DFT results

kesterite Cu2HgSnSe4
functional: HSE
formation energy: -0.39 eV/atom

PbZn5Te6 in P3m1
functional: SevenNet-0 (machine-learned potential)
formation energy: -0.46 eV/atom